Within DFT-r2SCAN, cubic Mg2RhAs (magnesium rhodium arsenide) [F-43m] is found to have a density of 5.86 g/cm³, a cohesive energy of 3.22 eV/atom and a states at Fermi level of 0.223 per eV per atom.
Within DFT-r2SCAN, rhombohedral Y2AgZn16 intermetallic [R3m] is found to have a density of 7.45 g/cm³, an energy above competing phases of 0 meV/atom, a cohesive energy of 2.10 eV/atom and a states at Fermi level of 0.27 per eV per atom.
Within DFT-HSE06, monoclinic Cu16Cd7BeSi8S32 [Cm] is found to have a density of 4.15 g/cm³ and an energy above competing phases of 10 meV/atom.
Within r2SCAN+rVV10, hexagonal Ti4N3 (titanium nitride) [P6_3mc] is found to have a density of 5.21 g/cm³, an energy above competing phases of 40 meV/atom, a cohesive energy of 6.66 eV/atom and a states at Fermi level of 0.41 per eV per atom.
monoclinic Zn16InAl15O16N16 [Cm] (no spin) was studied in r2SCANh, where its density equals 4.77 g/cm³.
NaCl-type manganese mononitride was studied in DFT-r2SCAN, where its density equals 6.23 g/cm³, its energy above competing phases equals -97 meV/atom, its cohesive energy equals 4.60 eV/atom and its states at Fermi level equals 0.30 per eV per atom.
cubic Co3Ga intermetallic [Fm-3m] was studied in DFT-r2SCAN, where its density equals 8.96 g/cm³, its cohesive energy equals 4.34 eV/atom and its states at Fermi level equals 0.76 per eV per atom.
Within DFT-r2SCAN, rhombohedral CuSi64 (copper silicide) [R-3m] is found to have a density of 2.38 g/cm³, an energy above competing phases of 30 meV/atom, a cohesive energy of 4.63 eV/atom and a states at Fermi level of 0.10 per eV per atom.
Within r2SCAN+rVV10, tetragonal Li2CdSnTe4 (lithium cadmium tin telluride) [I-4] is found to have a density of 4.80 g/cm³, an energy above competing phases of 2 meV/atom and a cohesive energy of 2.90 eV/atom.
hexagonal Al4GeC4 [P6_3mc] was studied in DFT-r2SCAN, where its density equals 3.64 g/cm³, its energy above competing phases equals 118 meV/atom and its cohesive energy equals 5.47 eV/atom.
Within r2SCAN+U, triclinic ScWO4 (scandium tungsten oxide) [P-1] is found to have a density of 6.97 g/cm³ and an energy above competing phases of 22 meV/atom.
Within DFT-r2SCAN, orthorhombic cesium triborate [P2_12_12_1] is found to have a density of 3.31 g/cm³, an energy above competing phases of -19 meV/atom and a cohesive energy of 6.31 eV/atom. In experiments on it, the density is 3.357 g/cm³ (single crystal, calculated from X-ray cell).
Within r2SCANh, orthorhombic La11In8Ga12HfO48 [F222] is found to have a density of 6.56 g/cm³ and an energy above competing phases of 34 meV/atom.
Within DFT-r2SCAN, triclinic ordered Zr0.875Ti0.125O2 [P1] is found to have a density of 5.78 g/cm³, an energy above competing phases of 35 meV/atom and a cohesive energy of 7.40 eV/atom.
Sb2O2(SeO3) [Aem2] was studied in r2SCAN+rVV10, where its density equals 5.63 g/cm³, its energy above competing phases equals 127 meV/atom and its cohesive energy equals 4.01 eV/atom.
Within DFT-r2SCAN, orthorhombic ordered Hg0.25Zn0.75S [Pmn2_1] is found to have a density of 5.19 g/cm³, an energy above competing phases of 16 meV/atom and a cohesive energy of 2.87 eV/atom.
triclinic VBe8Si7As12P4 [P1] was studied in r2SCANh, where its density equals 3.79 g/cm³ and its energy above competing phases equals 62 meV/atom.
Within DFT-r2SCAN, orthorhombic NiPdGe2 (nickel palladium germanide) [Pmc2_1] is found to have a density of 8.76 g/cm³, an energy above competing phases of 12 meV/atom, a cohesive energy of 4.46 eV/atom and a states at Fermi level of 0.27 per eV per atom.
Within DFT-r2SCAN, ZrAs [Fm-3m] is found to have a density of 6.78 g/cm³, a cohesive energy of 5.55 eV/atom and a states at Fermi level of 0.505 per eV per atom.
orthorhombic VNiGe (vanadium nickel germanide) [Pnma] was studied in DFT-r2SCAN, where its density equals 7.66 g/cm³, its energy above competing phases equals -56 meV/atom, its cohesive energy equals 4.80 eV/atom and its states at Fermi level equals 0.15 per eV per atom.
tetragonal Zr8Ge7WO32 [I-4] was studied in DFT-HSE06, where its density equals 6.38 g/cm³ and its energy above competing phases equals 37 meV/atom.
TaNi5Cu2 [I4/mmm] was studied in DFT-r2SCAN, where its density equals 10.89 g/cm³, its energy above competing phases equals 22 meV/atom, its cohesive energy equals 5.02 eV/atom and its states at Fermi level equals 0.49 per eV per atom.
Within DFT-r2SCAN, monoclinic Zn2Ge2AsP3 [C2] is found to have a density of 4.49 g/cm³, an energy above competing phases of 4 meV/atom and a cohesive energy of 3.24 eV/atom.
triclinic Ca7GaMo8O32 (calcium gallium molybdenum oxide) [P1] was studied in r2SCANh, where its density equals 4.38 g/cm³ and its energy above competing phases equals 52 meV/atom.